First-principles data

InGaZnO<sub>4</sub> in the amorphous state, O atom (bonded to 2 In and 1 Ga; 3.49 Å from the defect) at an O vacancy with one H 3.5 Å away (charge -1; as H on metal; the missing O was bonded to 3 In and 1 Ga; the metals nearest to the vacant site are In at 1.6 Å, In at 1.8 Å, In at 2.2 Å, Zn at 3.5 Å and Ga at 3.6 Å) by HSE06 on r2SCAN geometries (remark: such values missed their lab check; a learned potential made the glass; metals trap two of the electrons, and in HSE06 such forms are almost never as stable as charge +1) => quadrupole coupling C_Q of ¹⁷O 5.39 MHz
amorphous In-Ga oxide (In:Ga = 1:2), O atom (bonded to 3 In; 3.11 Å from the defect) at an O vacancy holding one H (charge -1; as H on metal; the missing O was bonded to 1 In and 2 Ga; nearest metals Ga at 1.8 Å, In at 2.1 Å, Ga at 2.4 Å, In at 3.0 Å and Ga at 3.6 Å) by LAK on r2SCAN geometries (remark: such values missed their lab check; a learned potential made the glass; it may ionize in a larger cell; metals trap two of the electrons, and in HSE06 such forms are almost never as stable as charge +1) => quadrupole coupling C_Q of ¹⁷O 3.30 MHz